Calculated properties

2H-GaS (+2% biaxial strain in the (0001) plane) was studied in MACE-MPA-0+D3(BJ) (machine-learned potential), where its total energy per atom referenced to zero strain equals 7.485 meV atom⁻¹ and its average in-plane stress (tensile positive) equals 2.546 GPa.

NbTa5IrPt (#25) (+1% biaxial strain in the (100) plane) was studied in PET-MAD-S 1.6 (machine-learned potential), where its total energy per atom referenced to zero strain equals 3.565 meV atom⁻¹ and its average in-plane stress (tensile positive) equals 3.397 GPa.

Within rigid-ion Morse (force field), Sn2GeSiO8 (Pm) (+0.75% biaxial strain in the (001) plane) is found to have a total energy per atom referenced to zero strain of 1.330 meV atom⁻¹ and an average in-plane stress (tensile positive) of 2.728 GPa.

Within MACE-MPA-0 (machine-learned potential), Fe2Pt3Ni3 (#99) (-0.75% biaxial strain in the (001) plane) is found to have a total energy per atom referenced to zero strain of 1.353 meV atom⁻¹ and an average in-plane stress (tensile positive) of -2.213 GPa.

Within rigid-ion Morse (force field), ordered Sn0.5Si0.5O2 (#3) (+3% uniaxial strain along [100], other dimensions held) is found to have a total energy per atom referenced to zero strain of 2.913 meV atom⁻¹ and a uniaxial stress (+ tensile, − compressive) of 2.090 GPa.

TaNbP2 (Imm2) (-0.5% uniaxial strain along [100]) was studied in MACE-MPA-0 (machine-learned potential), where its total energy per atom referenced to zero strain equals 0.363 meV atom⁻¹ and its uniaxial stress (+ tensile, − compressive) equals -1.511 GPa.

Hf2W2C3 (#166) (+1% uniaxial strain along [0001]) was studied in PET-OMat-S (machine-learned potential), where its total energy per atom referenced to zero strain equals 1.119 meV atom⁻¹ and its uniaxial stress (+ tensile, − compressive) equals 2.895 GPa.

Ba2ZrTiO6 (P4/mmm) (-0.5% uniaxial strain along [001]) was studied in MACE-MPA-0 (machine-learned potential), where its total energy per atom referenced to zero strain equals 0.272 meV atom⁻¹ and its uniaxial stress (+ tensile, − compressive) equals -1.224 GPa.